Formula & Symmetry & Method & Formation energy [eV per atom] \\
\hline
NaLaOsH6 & F-43m & RPA@r²SCAN & -0.5 \\
Bi$_4$AsPSe$_3$S & #8 & PET-OMAD-S (machine-learned potential) & -0.2 \\
ScGeSbS$_4$ & #160 & r²SCAN+rVV10 & -1.0 \\
Ba2AlTe4 & P21/m & rev-vdW-DF2 & -1.2 \\